DFT results

Compound & Space group & Case & Functional & Remark & Result \\
\hline
m-HfO2 (space group P21/c) with substitutional Gd at 3.12% of cation sites and F at 1.56% of anion sites & - & zero pressure, one Hf31GdO63F SQS & DFT-r2SCAN & not checked against measurements & energy relative to the polar orthorhombic Pca2_1 phase -56.9 meV per formula unit \\
gas-phase reaction Sn(OEt)4 → SnH(OEt)3 + MeCHO & - & - & ωB97M-V//PBE0-D3(BJ) & not checked against measurements & ΔH(298 K) of reaction 86.9 kJ mol⁻¹; Gibbs energy change on reaction at 298 K and 1 bar 32 kJ mol⁻¹; Gibbs energy change on reaction at 500 K and 1 bar -8 kJ mol⁻¹; Gibbs energy change on reaction at 700 K and 1 bar -49 kJ mol⁻¹ \\
P42/nmc-phase ZrO2 whose cation sites are 3.12% Ba and whose O sites are 1.56% vacant, the vacancies compensating the dopant & - & polar-phase (111) in-plane lattice, ε_∥ = -3%, this phase in its lowest-energy epitaxial orientation, single quasirandom Zr31BaO63 supercell & r2SCAN+rVV10 & the tetragonal cell is distorted, and is tetragonal only on average & V per cation 34.55 Å3; mean in-plane stress (tensile positive) -1.0 GPa \\
Si (silicon) & - & substitutional copper atom (Cu(Si)), charge -2, spin 1/2, about Cs symmetry, nucleus: Cu with 4 Si at 2.27 to 2.31 Å, part of the defect, 2.31 Å from the atom with the most spin & DFT-HSE06 & - & Voronoi spin population of the atom 0.216 electrons; site-projected net spin of s character (PAW sphere) -0.001 electrons; p-orbital spin population in the atom's PAW sphere 0.035 electrons; d-orbital spin population in the atom's PAW sphere 0.085 electrons \\
LaNi2AsN & Cmcm & r2SCAN structure, axes a < c < b & r2SCAN with spin–orbit coupling + Boltzmann transport with a constant mean free path & not checked against measurements & three-axis-averaged transverse orbital Δρ/ρ(0) at Bℓ = 100 T nm (ℓ the mean free path) 2.3 %; three-axis-averaged transverse orbital Δρ/ρ(0) at Bℓ = 1000 T nm (ℓ the mean free path) 53 %; longitudinal orbital magnetoresistance Δρ/ρ at Bℓ = 100 T nm, averaged over three axes 0.61 %; longitudinal orbital magnetoresistance Δρ/ρ at Bℓ = 1000 T nm, averaged over three axes 12 % \\
perovskite SrTiO3 with 2 Y for Sr and 1 Sr vacancy in 4 formula units & - & lowest arrangement found, stress-free, space group Pm & r2SCAN+rVV10 & not checked against measurements & maximum O displacement from the ideal position 0.56 angstrom \\
oxidation of the Si–H bond in SiH2F-H by HO2⁻ in water & - & 3 additional explicit water molecules, 1 M etchant, stepwise oxidation & ωB97M-V/C-PCM//B3LYP-D4 & this method missed its lab check; in ωB97M-V/SMD it lies below a neighboring minimum, so is no barrier from that side & free energy of the Si–O bond-forming transition state TS1 relative to the isolated reactants at 25 °C 23.3 kJ mol⁻¹ \\
aqueous-phase oxidation by H2O2 of the Si-H bond in silicon modeled as a Si(SiH3)2F-H cluster & - & 3 additional explicit water molecules, 1 M etchant, stepwise oxidation & LC-ωPBE-D3(BJ)/SMD//B3LYP-D4 & this method missed its lab check; in ωB97M-V/SMD it lies below a neighboring minimum, so is no barrier from that side & ΔG‡(TS1) vs. separated reactants (Si–O formation + H transfer, 25 °C) 33.3 kJ mol⁻¹ \\
a-InGaZnO (In:Ga:Zn = 1:2:1) & - & Ga atom (neighbours O at 1.79, 1.81 and 1.86 Å; nearest metal Ga at 2.78 Å; 1.91 Å from the defect) at an O vacancy (charge +1; the missing O was bonded to 2 Ga and 1 Zn; nearest metals Ga at 1.9 Å, Zn at 1.9 Å, Ga at 1.9 Å, Ga at 3.1 Å and Ga at 3.3 Å) & DFT-r2SCAN & not checked against measurements; a learned potential made the glass; the structure isn't a minimum in HSE06; this method's Ga and In couplings were 30 to 70% too small in two measured radicals; the isotropic part lacks core polarization; this form is never the stable one in HSE06 & isotropic ⁶⁹Ga hyperfine interaction A_iso 502 MHz; ⁶⁹Ga principal hyperfine coupling (smallest in magnitude) 468 MHz; intermediate-magnitude principal value of the ⁶⁹Ga hyperfine tensor 471 MHz; largest-magnitude principal value of the ⁶⁹Ga hyperfine tensor 568 MHz \\
InGaZnO4 in the amorphous phase & - & Ga atom (bonded to 4 O; 2.69 Å from the defect) at interstitial H (charge +1; as a hydroxyl; nearest metals In at 2.6 Å, Ga at 2.7 Å, Zn at 2.7 Å, Zn at 2.8 Å and Ga at 3.0 Å) & HSE06 on r2SCAN geometries & such values missed their lab check; a learned potential made the glass & ⁷¹Ga NMR quadrupolar coupling parameter C_Q 9.0 MHz \\
the gas-phase dissociative electron attachment e⁻ + CHFClI → CFClI⁻ + H & - & - & r2SCAN-D4//ωB97X-D3(BJ) & not checked against measurements & reaction threshold energy from thermochemistry at 0 K 1.55 eV \\
P21/c HfO2 with 12.5% of the cations replaced by La, charge-balanced by O vacancies at 3.12% site concentration & - & polar-phase (111) in-plane lattice, ε_∥ = +2%, this phase in its lowest-energy epitaxial orientation, single quasirandom Hf28La4O62 supercell & DFT (LDA) & not checked against measurements & minimum pseudocubic lattice parameter 4.993 angstrom; intermediate-length cell edge in the pseudocubic setting 5.118 angstrom; maximum pseudocubic lattice parameter 5.302 angstrom \\
reaction Zn(C2H5)(acac)* → Zn(acac)* + C2H5* on Ru(0001) & - & acac: acetylacetonate & harmonic transition-state theory on rev-vdW-DF2 & this method missed its lab check on barriers & 200 °C forward rate constant, log10(k/s⁻¹) 10.0; 300 °C forward rate constant, log10(k/s⁻¹) 10.6; 400 °C forward rate constant, log10(k/s⁻¹) 10.9; base-10 logarithm of the per-site reverse rate constant in s⁻¹ at 300 °C and unit coverages 8.2; base-10 logarithm of the reactive sticking coefficient at 300 °C 0.0 \\
Ag_5 cluster on α-cristobalite SiO2(101) functionalized with F at 4.9 per nm² & - & most stable three-dimensional or standing geometry & r2SCAN+rVV10 & - & shortest Ag-Ag distance in the cluster 2.63 angstrom; d_min to surface F 2.72 angstrom; Σq_Bader over the cluster atoms 0.14 e; total Hirshfeld spin moment of the cluster 1.0 μ_B; E_adh, frozen free-cluster reference (positive = bound) 0.68 eV \\
Ti2C & Fd-3m & r2SCAN structure & LAK & - & v_F (Fermi-surface average) 3.59 ×10⁵ m/s \\
SO2 adsorbed on the bare (110) facet of Mo & - & molecular adsorption, coverage 0.89 nm⁻² & rev-vdW-DF2 & at best metastable, as a reacted form is lower in r2SCAN+rVV10 & shortest bond length between an S atom of the adsorbate and an Mo atom of the surface 2.37 angstrom \\
gaseous SbCl2(SH) & - & name: dichloro(sulfanyl)antimony & ωB97M-V without VV10//ωB97X-D3(BJ) & not checked against measurements & mean electronic polarisability at zero frequency 13.6 Å3 \\
Si28B6P4O75 model of BPSG with three B and two P for every 14 Si & - & one H2O molecule, lowest-energy site in one cell, centered 2.81 Å from the nearest atom of the pristine glass, shortest contact H–O 1.88 Å & r2SCAN on r2SCAN+rVV10 geometries & not checked against measurements; the glass is a bond-switching model & solution energy (relative to the free gas, negative if bound) -0.50 eV \\
clean β-Ga2O3(010) surface & - & ligand transfer O* + SO2Cl2 → O-SO2Cl* + Cl*, which hands Cl to a top Ga atom (originally bonded to 3 O), 1.37 nm² slab cell & transition-state theory on rev-vdW-DF2//r2SCAN+rVV10 & not checked against measurements; the surface is metastable, as it has a lower form & log10 of the gas-surface reaction rate per open site in s⁻¹ at 1 Torr and 150 °C, gas phase as the initial state 4.5; log10 of the gas-surface reaction rate per open site in s⁻¹ at 1 Torr and 250 °C, gas phase as the initial state 3.6; log10 of the gas-surface reaction rate per open site in s⁻¹ at 1 Torr and 350 °C, gas phase as the initial state 3.1; log10 of the rate coefficient in s⁻¹ for crossing the activation barrier from the adsorbed state, 150 °C 8.2; log10 of the rate coefficient in s⁻¹ for crossing the activation barrier from the adsorbed state, 250 °C 8.9; log10 of the rate coefficient in s⁻¹ for crossing the activation barrier from the adsorbed state, 350 °C 9.4 \\
HMe-amd adsorbed on Si-terminated MnP-type RhSi(011) (axes b < a < c) & - & HMe-amd: N,N'-dimethylacetamidine & detailed balance with unit sticking on r2SCAN+rVV10//rev-vdW-DF2 & the same calculation in rev-vdW-DF2 missed its lab check on binding energies & log10(k_des/s⁻¹) at 200 °C -5.8; log10(k_des/s⁻¹) at 300 °C -1.8; log10(k_des/s⁻¹) at 400 °C 1.1 \\
gaseous TeMe(SH) & - & name: methyl(sulfanyl)tellurium & ωB97M-V//ωB97X-D3(BJ) & - & Te 5p character of the added electron's orbital in the geometry-optimised anion 58 %; S 3p character of the added electron's orbital in the geometry-optimised anion 36 %; rms radius of the added electron's orbital at the anion equilibrium geometry 2.4 angstrom \\
cubic W (tungsten) & Im-3m, cubic & freestanding [111]-oriented nanowire, 1.19 nm in diameter,, 19 atoms in one repeat length & RPBE on rescaled r2SCAN geometries & - & density of states at the Fermi level 0.890 states/(eV atom) \\
HCl adsorbed on TiN(111), with a full layer of F in the places of the next N & - & coverage 1.08 per nm², intact & r2SCAN+rVV10 & an idealized termination & net atoms-in-molecules (Bader) charge on the adsorbate 0.00 e; change in surface work function due to the adsorbate 0.36 eV \\
sphalerite-type ZnO with Li and B occupying 16.7% and 16.7% of the cation sublattice, respectively & - & zero pressure, one Zn32Li8B8O48 SQS & r2SCAN+rVV10 & - & effective coordination number of Zn 3.9; average length of bonds to Zn 1.956 angstrom; effective coordination number of B 3.2; average length of bonds to B 1.417 angstrom; effective coordination number of Li 3.3; average length of bonds to Li 1.897 angstrom \\